Ta2N (space group P-31m), Cr on Ta's site / RPBE on r²SCAN geometries (remark: not checked against measurements) / Cr impurity formation energy, referenced to bulk Cr and bulk Ta 1.32 eV
amorphous In-Ga-Zn oxide (In:Ga:Zn = 1:1:2), Ga atom (bonded to 4 O; 3.47 Å from the defect) at an O vacancy (charge 0; the missing O was bonded to 2 In and 1 Ga; nearest metals Ga at 1.5 Å, In at 1.7 Å, In at 2.2 Å, Ga at 3.3 Å and Ga at 3.5 Å) / HSE06 on r²SCAN geometries (remark: such values missed their lab check; a learned potential made the glass) / ⁷¹Ga QCC (C_Q) -10.7 MHz
ferroelectric orthorhombic HfO2, lanthanum-nitrogen pair (La_{Hf}–N_{O}), charge-state-specific ground-state geometry / HSE (remark: not checked against measurements) / lowest principal elastic dipole moment at charge 0 (positive sign: defect expands the lattice) 13.8 eV / second-largest principal component of the elastic dipole tensor for charge state 0 (positive if the defect expands the lattice) 15.9 eV / maximum eigenvalue of the elastic dipole tensor Pij for q = 0 (positive = expansive) 29.1 eV
m-ZrO2 (111) slab in vacuum (P21/c, 6 cation layers), bare, 1 Ti_Zr per 49 Å² cell, dopants in the second cation layer / LDA on r²SCAN+rVV10 geometries (remark: the same calculation in r2SCAN+rVV10 missed its lab check) / titanium segregation energy E_seg (zero at mid-film, negative = more stable) -0.149 eV per Ti
α-cristobalite SiO2(101) with 4.9 single silanols per nm², band of the symmetric Si-C stretch of CH3 bonded to Si (mixed with the symmetric Si-O stretch of O bonded to two Si; one mode per cell) at the reacting site before the step O-SiMe3* + SiH2(NEt2)2 → O-SiH2(NEt2)* + SiMe3(NEt2) (earlier: SiMe3(NMe2) binds at O-H and loses NMe2 as HNMe2), 1.6 nm² cell / r²SCAN+rVV10 (remark: less sure, as it couples to atoms that were held) / participation of the named motion in the band 72 %
capacitor at V = 0 (film: wurtzite GaN (0001), both electrodes: VN (111) with N termination), 8 cation layers thick, rock-salt VN strained to match the film, abrupt interfaces, single domain / r²SCAN+rVV10 (remark: not checked against measurements) / bulk ⟨Δz⟩ (mean out-of-plane polar cation–anion offset) 0.64 Å
Y diffusion along the (10-11)[1-210] symmetric tilt grain boundary in hcp Ru / RPBE (remark: the same calculation in r2SCAN missed its lab check) / E_seg relative to the most stable bulk Ru site (negative = bound) -0.73 eV
polar orthorhombic (Pca21) HfO2 with Ca on 3.12% of the cation sites and Ta on 6.25% of the cation sites, 0 GPa, one Hf29Ta2CaO64 quasirandom supercell, spatially uniform +P to −P switching, tetragonal pathway / DFT-LDA (remark: the same calculation in r2SCAN+rVV10 missed its lab check; real films switch at far lower fields) / intrinsic Ec from the steepest slope of the path (forward) 17.2 MV/cm / homogeneous-switching coercive field from the path's steepest slope, backward 17.5 MV/cm
non-crystalline In–Ga–Zn oxide with [In]:[Ga]:[Zn] = 1:4:1, O atom (bonded to 1 In and 2 Ga; 2.71 Å from the defect) at interstitial H (charge -1; as H on metal; nearest metals In at 1.8 Å, Ga at 2.2 Å, Ga at 2.5 Å, Ga at 2.7 Å and In at 2.8 Å) / LAK on r²SCAN geometries (remark: such values missed their lab check; a learned potential made the glass; usually not the lowest form at this charge; includes a lasting rearrangement of the glass; the sign means little, as η is near 1) / ¹⁷O NMR quadrupolar coupling parameter C_Q 5.60 MHz
Al2O3 (amorphous, 7.2 surface F per nm²), surface Al atom (bonded to F and 4 O, and to I of the adsorbate; 1.9 Å below the adsorbate-free surface's top heavy atom) beside intact adsorbed SiH2I2, at a coverage of 0.90/nm² / r²SCAN on r²SCAN+rVV10 geometries (remark: one small patch, and a learned potential made the glass; the surface is metastable, as it has a lower form) / Bader effective charge of aluminum in the ground state 2.50 e / net Bader charge of the core-ionized aluminum atom, core-hole charge included 2.82 e
the gas-phase dissociative electron attachment e⁻ + Ru(CO)3(PH3) → Ru(CO)2(PH3)⁻ + CO / CCSD(T)//ωB97X-D3(BJ) (remark: not checked against measurements; some of this molecule's thresholds have a large triples correction) / thermodynamic threshold energy at 0 K 0.49 eV
W (bcc) sigma-5 (310)[001] symmetric tilt boundary containing Cu, one solute per 0.79 nm² of boundary area / GGA-PBEsol (remark: only its sign in r2SCAN was checked against measurements) / Rice-Wang change in work of separation per solute atom, solute at its most stable site on either fracture surface (negative if embrittling) -1.44 eV
wurtzite (B4) ZnO with a bare (10-10) surface, surface Zn atom (bonded to H and 3 O; level with the adsorbate-free surface's top heavy atom) beside reacted Si2H6 (split into H4Si2 (on O and Zn) and 2 × H (on Zn)), at a coverage of 0.75/nm² / HSE06 ΔSCF on r²SCAN+rVV10 geometries (remark: its lab check passed, but had no case like this; other products may be lower) / ΔEB(Zn 2p3/2) relative to the substrate line 0.33 eV
beta-Ga2O3, calcium-germanium pair (Ca_{Ga}–Ge_{Ga}), charge +1, spin 1/2, on the Ga site with 4 O at a mean 1.84 Å and the Ga site with 6 O at a mean 2.00 Å, about C1 symmetry, nucleus: Ca with 6 O at 2.18 to 2.31 Å, part of the defect, 2.31 Å from the atom with the most spin / DD-PBE0 on HSE06 geometries / quadrupole coupling constant e²qQ/h of ⁴³Ca -3.46 MHz / Voronoi atomic spin population ρ -0.001 electrons
amorphous gallium zinc oxide with an atomic Ga:Zn ratio of 2:1, O atom (bonded to 3 Ga; 2.54 Å from the defect) at an O vacancy holding two H (charge 0; as two H on metals; the missing O was bonded to 2 Ga and 2 Zn; nearest metals Zn at 1.7 Å, Ga at 2.0 Å, Ga at 2.2 Å, Zn at 2.4 Å and Zn at 3.5 Å) / LAK on r²SCAN geometries (remark: such values missed their lab check; a learned potential made the glass) / ¹⁷O NMR quadrupolar coupling parameter C_Q 5.38 MHz
fluorinated silica glass (SiOF) at 7 at.% F (simulated as Si36F8O68), reaction Si-F + H2S → Si-SH + HF of one molecule with one Si-F bond, at one 1.58 Å bond picked as typical, with the attacked Si bonded to F at 1.58, O at 1.60, O at 1.60 and O at 1.62 Å, and the leaving F to 1 Si, before the molecule comes / r²SCAN+rVV10 (remark: the glass is a bond-switching model) / QTAIM charge of the attacked Si center 3.28 e / Bader charge of the leaving fluorine -0.84 e
reaction Cu(P(CH3)3)(Cp)* → Cu(Cp)* + P(CH3)3* on Al-terminated θ-CuAl2(001) precovered with 16.4 H per nm², supercell area of 1.83 nm² / RPBE//rev-vdW-DF2 (remark: the surface itself rearranges; the layer rearranges into a higher form than its reference, and a lower one may exist; may include a further rebuilding of the surface) / transition-state level on the energy profile, with the gas-phase reactant as zero 1.35 eV / ΔEa,app (covered − clean), with gas-phase reference states 1.40 eV
wurtzite AlN (space group P63mc), Ni on Al's site, charge -2, 1 unpaired electron, no free-carrier scattering, 1e20 defects/cm³, averaged over directions / HSE06 (partly with r²SCAN force constants) + T-matrix and Boltzmann transport (remark: the same calculation in r2SCAN missed its lab check on dopants that give free carriers; the defect's scattering is probably a little low; leaves out scattering by the defect's spin or reorientation; rough, as an atom is too loosely held to be harmonic) / thermal conductivity (lattice part, 200 K) 167 W/mK / thermal conductivity (lattice part, 400 K) 108 W/mK / thermal conductivity (lattice part, 600 K) 79.2 W/mK
clean GaAs(111)A-2×2, reaction GaCl3(g) → GaCl2* + Cl* (dissociative adsorption; GaCl2 goes to the As atom and Cl to the Ga atom) at two bonded surface atoms (bare Ga and bare As), 1.66 nm² cell / RPBE//r²SCAN+rVV10 (remark: not checked against measurements) / reactant adsorption energy (negative if bound) -0.60 eV / energy of reaction from isolated reactants to product, at the best site identified 1.07 eV
4H-SiC, boron-vacancy pair (B_{Si}–V_{C}), 4H polytype, charge 0, Cs symmetry, atom: the defect's B, with 3 C as neighbours / r²SCAN / Einstein wavenumber ν̃_E in the stiffest direction with the remaining atoms held fixed 753 cm^-1 / Einstein wavenumber along the intermediate principal axis (all other atoms fixed) 739 cm^-1 / Einstein-oscillator wavenumber ν̃_E for one atom vibrating along its axis of smallest force constant in an otherwise rigid lattice 603 cm^-1
gaseous AlCl2(OtBu), name: (tert-butoxo)dichloroaluminium / binary-encounter-Bethe (BEB) theory on G0W0 levels//ωB97X-D3(BJ) (remark: this method missed its lab check) / σ_max (total electron-impact ionization) 22.1 Å²
beta-Si3N4, vacancy-hydrogen pair (V_{N}–H_{i}), N sublattice position coordinated by 3 Si atoms, mean separation 1.74 Å, total spin magnetization 0 μB (charge state -2), 1 μB (charge state -3) / DD-r²SCAN (remark: such values missed their lab check) / vertical defect-to-conduction-band transition energy, initial charge -3 1.90 eV / Eem for hole capture at q = -3 (vertical, if radiative) 5.05 eV
silicon (001) (clean, 2x1 reconstruction), band of the Sn-H stretch of SnH bonded to three Si (one mode per cell) at the reacting site after the step AsH3(g) → AsH2* + H* (at the two atoms of one dimer (bare Si and bare Sn)), 2.4 nm² surface cell / rev-vdW-DF2 (remark: not checked against measurements; the product may have lower forms) / out-of-plane IR intensity per cell 32 km/mol
short-circuited Ir(111)/Hf0.5Zr0.5O2(111)/Ir(111) capacitor with the film in the ferroelectric Pca2_1 phase, 6 cation planes thick, ordered alloy, fcc Ir strained to fit the film, abrupt single-domain model, polarization counted from cubic fluorite, with 1/2 O added for each outermost cation at its top interface, polarized away from the top interface / TASK on r²SCAN+rVV10 geometries (remark: the same calculation in HSE06 missed its lab check) / conduction-band offset from the electrode Fermi level (P away from the interface) 3.46 eV / conduction-band offset from the electrode Fermi level (P toward the interface) 2.75 eV / EF − EV at the interface that the polarisation points away from 1.83 eV / p-type SBH (polarization into the interface) 2.54 eV
HfZrO4 (space group Pc, No. 7), tantalum-vacancy pair (Ta_{Hf}–V_{O}), polar orthorhombic, layer-by-layer Hf/Zr ordering on (001), defect charge -3, O site (nearest neighbors: 2 Zr at 2.04–2.16 Å, 1 Hf at 2.13 Å) / r²SCAN (remark: such values missed their lab check) / initial-state O 1s core-level binding energy shift relative to the pristine crystal for an atom 3.2 Å from the defect center (higher value of 2 inequivalent site types at that distance) -0.29 eV / initial-state ΔEB(O 1s) w.r.t. perfect crystal (avg. of 2 atoms at r = 3.5 Å from defect center, lower-valued of 2 site types at this r) -0.39 eV / initial-state O 1s core-level binding energy shift relative to the pristine crystal for an atom 3.5 Å from the defect center (higher value of 2 inequivalent site types at that distance) -0.18 eV / initial-state O 1s BE shift vs. pristine bulk (one atom, 3.6 Å from defect center) -0.99 eV / initial-state O 1s BE shift vs. pristine bulk (one atom, 3.7 Å from defect center) -0.79 eV / initial-state O 1s BE shift vs. pristine bulk (one atom, 4.0 Å from defect center) -0.55 eV
amorphous indium gallium oxide with an atomic In:Ga ratio of 1:5, Ga atom (bonded to 4 O; 3.20 Å from the defect) at an O vacancy (charge +2; the missing O was bonded to 3 Ga; nearest metals Ga at 2.1 Å, Ga at 2.5 Å, Ga at 2.8 Å, Ga at 3.1 Å and Ga at 3.2 Å) / r²SCAN (remark: such values missed their lab check; a learned potential made the glass) / ⁷¹Ga QCC (C_Q) 20.7 MHz / η (EFG) 0.12
amorphous indium gallium oxide with an atomic In:Ga ratio of 2:1, In atom (bonded to 5 O and 1 H; to 6 O without the defect; 2.23 Å from the defect) at an O vacancy holding one H (charge -1; as H on metal; the missing O was bonded to 4 In; nearest metals In at 2.0 Å, In at 2.2 Å, In at 2.4 Å, In at 2.6 Å and Ga at 3.4 Å) / LAK on r²SCAN geometries (remark: such values missed their lab check, which had only other elements; a learned potential made the glass; it may ionize in a larger cell; metals trap two of the electrons, and in HSE06 such forms are almost never as stable as charge +1; includes a lasting rearrangement of the glass) / ¹¹⁵In NQCC (C_Q) -326 MHz
N vacancy close to the Si(111)/Si3N4 interface, site in the amorphous Si3N4 film, 3.2 Å off interface 1, CN = 3 (Si) / HISS (remark: one site in one model; shallow levels aren't counted) / charge state of lowest formation energy with EF at the silicon valence band edge 1 e / charge state of lowest formation energy at the Si conduction band minimum -1 e
Ir(111) surface with a 1/4 ML (2×2) oxygen overlayer in fcc hollow sites, Sn atom (bonded to 4 Cl, and to Ir of the surface) of intact adsorbed SnCl4, at a coverage of 0.98/nm² / RPBE ΔSCF on r²SCAN+rVV10 geometries (remark: its lab check passed, but had no case like this; its calibration, in a metal, may not carry over; at best metastable, as a reacted form is lower) / BE(Sn 3d5/2) relative to the Fermi edge with single-line experimental calibration 485.70 eV
V2AlC (space group P63/mmc), Ag migration by the interstitial mechanism / optB86b-vdW on r²SCAN geometries (remark: not checked against measurements) / migration energy in the (001) plane 0.26 eV / upper limit on the migration energy for diffusion in all three dimensions 7.68 eV / highest saddle-point energy along the Ag diffusion path relative to bulk Ag 3.96 eV
gaseous TeMePh⁻, doublet, in loosely held pieces, anion of: methyl(phenyl)tellurium / ωB97X-D3(BJ) (remark: the ion is at best metastable) / shortest Te–C interatomic distance 2.103 Å
TaN(001)/monoclinic HfO2(001)/TaN(001), added Al atom (bonded to 3 O at 1.79 to 1.87 Å; 3.2 Å into the monoclinic HfO2(001) from the electrode's outer plane) at Al on Hf's site (3.2 Å into the monoclinic HfO2(001) from the electrode's outer plane) in a stack / r²SCAN (remark: one small model of the interface; the stack has a lower, rebuilt form; includes a wider rearrangement of the stack; atoms move off their sites) / Bader atomic charge QB(Al) in the electronic ground state 1.74 e / change in the atom's electron count on creating its core hole, for bands within about 1 eV of the Fermi level 0.02